Calculated properties

Compound, Space group, Theory, Remark, Formation energy per atom [eV atom⁻¹]
Li4RaSb2, R-3m, HSE06, -, -0.86
Sc2Ge2Se7, C2/m, optB86b-vdW, doubtful: it includes the strain energy of another functional's geometry, -0.68
OSr2Te, P4/nmm, MS-B86bl, -, -2.22
Bi2K2O2SSe, P4mm, BEEF-vdW, -, -0.82
B6Nb2Y, P6/mmm, r2SCAN+rVV10, -, -0.76
Ge2Pb3S3Se2, R3m, PET-MAD-S 1.6 (machine-learned potential), -, -0.46
GaInSe6Zn3, R3m, TPSS, doubtful: it includes the strain energy of another functional's geometry, -0.57
KLiMgSe2, I-4m2, PET-OMAD-S (machine-learned potential), -, -1.27